Computed values

Co2Ni2GeSi (P4mm)
functional: rev-vdW-DF2+SOC
N(E) within ~0.2 eV of E$_F$: 1.169 states/eV per atom
max. atomic spin moment m$_s$: 0.030 μB

tetragonal AsTeU (#139)
functional: GGA-PBEsol
N(E) within ~0.2 eV of E$_F$: 2.399 states/eV per atom
near-E$_F$ spin polarization: 82.65 %
max. atomic spin moment m$_s$: 1.794 μB
observed: ordered moment = 1.29 μB (for U, neutron diffraction)

trigonal CGaHfTa (#164)
functional: LAK
N(E) within ~0.2 eV of E$_F$: 0.275 states/eV per atom

Re2O2BrCl3 (C2)
functional: LDA
N(E) within ~0.2 eV of E$_F$: 0.644 states/eV per atom

monoclinic Au$_2$Ba$_3$OSr (#12), +1% uniaxial strain parallel to [010]
functional: TASK
N(E) within ~0.2 eV of E$_F$: 0.699 states/eV per atom

PtNi2Cu2Al5 (P4mm)
functional: LDA
N(E) within ~0.2 eV of E$_F$: 0.313 states/eV per atom

tetragonal Al$_2$O (#141), cell parameters taken from Sc$_2$O
functional: LDA
N(E) within ~0.2 eV of E$_F$: 0.316 states/eV per atom

Ni4AuAl3 (P4/mmm)
functional: MS-B86bl
N(E) within ~0.2 eV of E$_F$: 0.551 states/eV per atom

orthorhombic FeMn$_4$Ni$_3$ (#47), +2% uniaxial strain parallel to [010]
functional: GGA-PBEsol
N(E) within ~0.2 eV of E$_F$: 0.957 states/eV per atom
near-E$_F$ spin polarization: 2.11 %
max. atomic spin moment m$_s$: 3.418 μB
strain energy: 2.571 meV/atom
axial stress under uniaxial loading (tensile positive): 3.643 GPa

trigonal Bi$_2$P$_2$TaTi$_3$ (#156)
functional: r²SCAN
N(E) within ~0.2 eV of E$_F$: 0.416 states/eV per atom

orthorhombic AuGe$_4$ (#68)
functional: LDA
remark: doubtful: the k-mesh, or the interpolation on it, may be too coarse
N(E) within ~0.2 eV of E$_F$: 0.401 states/eV per atom

MgNb3Ir2NiIn2 (Amm2), on the lattice of MgZr3Ir2NiIn2
functional: HSE12s
N(E) within ~0.2 eV of E$_F$: 0.411 states/eV per atom

tetragonal GaNi$_5$Se$_2$ (#139), (001) biaxial strain, ε = -3%
functional: rVV10
N(E) within ~0.2 eV of E$_F$: 0.515 states/eV per atom
strain energy: 15.43 meV/atom
mean in-plane normal stress in the tension-positive convention: -5.920 GPa

tetragonal AlPd$_7$ (#139), (001) biaxial strain, ε = -0.8%
functional: r²SCAN
N(E) within ~0.2 eV of E$_F$: 1.032 states/eV per atom
mean in-plane normal stress in the tension-positive convention: -1.327 GPa

tetragonal MgMoZr$_2$ (#123), +2.25% uniaxial strain parallel to [001]
functional: MN12-SX
N(E) within ~0.2 eV of E$_F$: 0.741 states/eV per atom
mean Fermi velocity ⟨v$_F$⟩: 3.911 10⁵ m/s

tetragonal GePPd$_2$Sr (#107)
functional: r²SCAN
N(E) within ~0.2 eV of E$_F$: 0.422 states/eV per atom